1. hexagonal ScZnGe (P6_3/mmc, no. 194): r2SCAN distance between the nearest zinc and germanium atoms 2.45 Å, distance between the nearest scandium and zinc atoms 2.76 Å, distance between the nearest scandium and germanium atoms 2.87 Å
2. monoclinic Cu6AsSe2 (C2/c, no. 15): r2SCAN ωp 2.50 eV, root-mean-square Fermi velocity 2.89 ×10⁵ m/s, bulk resistivity × electron mean free path 25.4 ×10⁻¹⁶ Ω m², minimum unscreened plasma frequency 1.99 eV, largest intraband plasma frequency 3.03 eV, ρ × λ (best axis) 18.2 ×10⁻¹⁶ Ω m²
3. orthorhombic La3Ni6P5 (Pmmn, no. 59): r2SCAN mean Bader effective charge QB of La 1.53 e, mean Bader effective charge QB of Ni -0.03 e, mean Bader effective charge QB of P -0.89 e
4. rhombohedral Ti3V2W(PO4)6 (R3, no. 146): HSE06 magnitude of the largest V magnetic moment within atomic spheres 2.35 Bohr magnetons, magnitude of the largest W magnetic moment within atomic spheres 1.39 Bohr magnetons, magnitude of the largest Ti magnetic moment within atomic spheres 0.69 Bohr magnetons
5. tetragonal Sc2MnInC (P4/mmm, no. 123): r2SCAN + SOC MCA constant -0.39 MJ/m³, magnetic anisotropy energy (MAE) -0.20 meV per magnetic atom
6. orthorhombic BPSe4 (P222, no. 16): r2SCAN+rVV10 effective mass of holes in the c direction 1.1 m0, mh* (∥ a) 1.4 m0, effective mass of holes in the b direction 1.5 m0
7. orthorhombic Tl2In2TeSe3 (Fmm2, no. 42): r2SCAN+rVV10 n-type DOS effective mass 0.47 m0, conduction band effective density of states Nc at 300 K 8.2e+18 cm^-3, energy difference between the first and second conduction bands 1.14 eV, hole effective mass 0.45 m0, density of states effective mass of holes 0.60 m0, effective valence band density of states (300 K) 1.2e+19 cm^-3
8. orthorhombic TaV2Si6 (C222, no. 21): r2SCAN D(EF) with spin-orbit interaction 0.48 per eV per atom, E_coh with spin-orbit coupling 5.40 eV per atom
9. trigonal ordered Ta0.25Nb0.75V2 (P3m1, no. 156): r2SCAN partial DOS of Ta 5d states at EF per eV and Ta atom 0.52, partial DOS of Nb 4d states at EF per eV and Nb atom 0.45, partial DOS of V 3d states at EF per eV and V atom 0.80
10. TiAgAl2 (P4/mmm): r2SCAN resistivity–mean free path product along the worst axis 16.6 ×10⁻¹⁶ Ω m²
11. rhombohedral Ge3H (R-3m, no. 166): r2SCAN + SOC r2SCAN Eg w/ SOC 0.39 eV
12. monoclinic RaYbAgS3 (C2/m, no. 12): r2SCAN Vzz at the Ag nucleus -3.58 ×10²¹ V/m², η of the EFG at Ag 0.47, Vzz at the Ra nucleus -8.65 ×10²¹ V/m², η of the EFG at Ra 0.13
13. tetragonal Sc5Zn2Te (I4/mcm, no. 140): r2SCAN partial DOS of Sc 3d states at EF per eV and Sc atom 0.80, partial DOS of Zn 3d states at EF per eV and Zn atom 0.016, partial DOS of Te 5s states at EF per eV and Te atom 0.005, partial DOS of Te 5p states at EF per eV and Te atom 0.031
14. monoclinic Li2HgS2 (C2/m, no. 12): r2SCAN energy above the hull (EAH) 41 meV atom⁻¹, cohesive energy of the solid 2.87 eV per atom, density ρ 4.08 g/cc, DFT+SOC formation energy -0.969 eV per atom
15. trigonal BaYPuO6 (P-31c, no. 163): r2SCAN shifted to the HSE06 gap refractive index n (λ → ∞) 2.03, high-frequency dielectric constant ε∞ 4.12, index of refraction n for 589 nm light 2.12, optical anisotropy Δn in the long-wavelength limit 0.132, Δn(589 nm) 0.152, Vd 14
16. LaAu4In2 (I4/mmm): r2SCAN calculated E_gap 0.00 eV